Calculated properties

Compound	Symmetry	Method	Remark	Result
Ba$_{4}$Se$_{3}$S	R$\bar{3}$m	r²SCAN + SOC	-	valence split off energy 0.36 eV; valence spin splitting 0.00 meV; valence spin splitting coefficient α 0.00 eV Å; conduction spin splitting 0.00 meV; conduction spin splitting coefficient α 0.00 eV Å
La2AuGe3	C2/m	r²SCAN	-	states at the Fermi level per eV per atom of its element (La 5d) 0.95; states at the Fermi level per eV per atom of its element (La 4f) 0.086; states at the Fermi level per eV per atom of its element (Au 5d) 0.10; states at the Fermi level per eV per atom of its element (Ge 4s) 0.018; states at the Fermi level per eV per atom of its element (Ge 4p) 0.14
Ra$_{2}$CmOsO$_{6}$	Fm$\bar{3}$m	HSE06	-	calculated band gap 1.76 eV
SrPt$_{4}$As$_{6}$	C2/c	r²SCAN	-	bulk over shear modulus 2.09; longitudinal sound speed 4.55 km/s; transverse sound speed 2.46 km/s; mean sound speed 2.75 km/s; Debye temperature 302 K; minimum lattice thermal conductivity 0.72 W/(m K)
Y$_{2}$MnRh$_{4}$P$_{3}$	P$\bar{4}$m2	r²SCAN	-	plasma frequency 1.82 eV; rms Fermi velocity 2.08 ×10⁵ m/s; resistivity times mean free path 35.4 ×10⁻¹⁶ Ω m²; lowest plasma frequency 1.80 eV; highest plasma frequency 1.86 eV; resistivity times mean free path along best axis 31.3 ×10⁻¹⁶ Ω m²
Ta$_{2}$WSe$_{6}$	C2/m	r²SCAN+rVV10	metallic, and in good metals electrons carry most of the heat	bulk over shear modulus 1.73; longitudinal sound speed 2.99 km/s; transverse sound speed 1.71 km/s; mean sound speed 1.90 km/s; Debye temperature 202 K; minimum lattice thermal conductivity 0.45 W/(m K)
Ca$_{3}$Rh$_{2}$Zn$_{4}$	C2/m	r²SCAN	-	unscreened plasma energy of free electrons 3.85 eV; least unscreened plasma energy over polarisations 3.07 eV; lowest plasmon 11.26 eV; plasmonic quality −ε1/ε2 at 633 nm 0.39; sunlight absorbed by an opaque piece 38 %; daylight through a 10 nm film 30 %
RbCuIrBr6	C2	r²SCAN+rVV10	-	mean Bader charge (Rb) 0.86 e; mean Bader charge (Cu) 0.83 e; mean Bader charge (Ir) 0.74 e; mean Bader charge (Br) -0.41 e
Cs$_{2}$CoPd$_{2}$S$_{4}$	Fmmm	r²SCAN+rVV10	-	largest spin moment within a sphere 1.07 μB
Zr3NbC2N2	R-3m	r²SCAN	-	shear modulus 180 GPa; Young's modulus 440 GPa; Poisson ratio 0.22; density 7.18 g/cm³; hydrostatic bulk modulus 263 GPa; universal anisotropy index 0.13
Sc$_{2}$ZrInN	P4/mmm	r²SCAN	-	calculated band gap 0.00 eV
CoAsTe	P2$_{1}$3	HSE06	-	calculated least direct gap 1.17 eV; calculated band gap with spin-orbit coupling 0.98 eV; calculated least direct gap with spin-orbit coupling 1.15 eV
TiNiIn	P6$_{3}$/mmc	r²SCAN	-	shear modulus 60.1 GPa; Young's modulus 157 GPa; Poisson ratio 0.31; density 7.84 g/cm³; hydrostatic bulk modulus 137 GPa; universal anisotropy index 0.12
ScInSnCl6	P312	r²SCAN+rVV10 shifted to the HSE06 gap	-	refractive index at long wavelengths 1.99; electronic permittivity 3.94; refractive index at 589 nm 2.07; birefringence at long wavelengths 0.073; birefringence at 589 nm 0.090; Abbe number 15
La$_{2}$CoB$_{10}$	Pbam	r²SCAN	-	absorption of a small sphere in water (400 to 700 nm) 12 μm²/μm³; absorption of a small sphere in water (700 to 1350 nm) 6.7 μm²/μm³
La$_{2}$MgGa	P4/mmm	r²SCAN	-	nearest neighbours (La–Ga) 3.25 Å; nearest neighbours (La–Mg) 3.47 Å